{"formula": "intermediate in the aqueous cleavage of the Si-C bond of SiF3-CH2CH2SiH3 (a cluster model of SiC or SiCO) by HF", "case": "3 further explicit waters, etchant at 1 mol/L, associative path; at this point: adduct", "xc": "ωB97M-V/SMD//B3LYP-D4", "WBI of the Si–C bond to the leaving group": 0.75, "central Si atomic charge (IAO) [e]": 1.96, "IAO charge on the leaving C [e]": -0.74}